At the r2SCAN level, Ce2HfVN5 (space group Cmc21) shows a ρλ product along the least favorable axis of 130 ×10⁻¹⁶ Ω m² and a degree of spin polarization of the current of 5 %. At the r2SCAN+rVV10 level, C12H8N2O4S3 (space group P21212) shows a volume of 11.1 Å³ per atom.